Computed values

We ran LDA on the neutral In$_{Se}$ defect (3-fold site) in rhombohedral InYSe$_{2}$ (R3m, rhombohedral) (28-atom supercell, referenced to the pure elements) (remark: doubtful: it includes the strain energy of another functional's geometry) and found that its defect formation energy is 3.27 eV.
When the (110) surface of Zr4VCN4 (I4mm) (6.8 Å film) is calculated with GGA-PBEsol, the density of states N(E) averaged over approximately E$_{F}$ ± 0.2 eV is 0.428 states/eV per atom, the spin polarisation near the Fermi level is 9.05 % and the largest atomic spin magnetic moment is 0.960 Bohr magnetons.
We ran r²SCAN on the Ge$_{As}$ defect in trigonal tristrontium diarsenide (P$\bar{3}$m1, trigonal) (1 out of 12) and found that its net spin magnetisation per cell is 1.002 Bohr magnetons and its largest atomic spin magnetic moment is 0.234 Bohr magnetons.
We ran r2SCAN+D3(BJ) on P substituting for N in a sheet of HfNAt (1 in 8) and found that its substitutional energy is 3.33 eV.
We ran GGA-PBEsol on Si substituting for C (next to 3 Ta and 3 Ti) in TiTa5Al2C4 (P-3m1) (6.25% Si) and found that its density of states N(E) averaged over approximately E$_{F}$ ± 0.4 eV is 0.261 states/eV per atom.
We ran GGA-PBEsol on the neutral Cu$_{Al}$ defect in cubic AlCu$_{2}$Sc (Fm$\bar{3}$m, cubic) (32-atom supercell, referenced to the pure elements) and found that its defect formation energy is 1.31 eV.
We ran GGA-PBEsol on the Mg$_{Nb}$ defect in cubic Nb$_{3}$Te (Pm$\bar{3}$n, cubic) (1 out of 24) and found that its density of states N(E) averaged over approximately E$_{F}$ ± 0.4 eV is 0.563 states/eV per atom.
We ran GGA-PBEsol on the neutral V$_{Hg}$ defect in monoclinic ZnHgCd$_{2}$Te$_{4}$ (Pm, monoclinic) (calculated in a cell of 32 atoms) (remark: doubtful: the moment doesn't fit the electron count, so bands are partly filled on this k-mesh) and found that its net spin magnetisation per cell is 0.693 Bohr magnetons and its largest atomic spin magnetic moment is 0.083 Bohr magnetons.